DFT results

We ran r2SCAN+D3(BJ) on LaYAl2O6 [R32] (+3.6% uniaxial strain along [11-20], other dimensions held) and found that its long-wavelength refractive index (mean over directions) is 2.036.